When rutile GeO2:Zr (P42/mnm) with Zr_Ge on 2.08% of Ge sites, 7.5×10²⁰ cm⁻³ (periodic dopants in charge state q = 0, undoped lattice parameters from r2SCAN, w/o SOC) is calculated with TASK on r2SCAN geometries (remark: not checked against measurements), the first moment of the second-lowest Zr d-derived conduction-band level, measured from the VBM is 5.75 eV, the bottom of the second-lowest Zr d level in the conduction band above the valence band edge is 5.67 eV, the upper edge of the second-lowest Zr d resonance in the conduction band relative to the VBM is 5.86 eV, the filling fraction of the second-lowest-lying Zr d state in the conduction band is 0.0 % and the share on Zr of the second-lowest Zr d level in the conduction band is 54 %.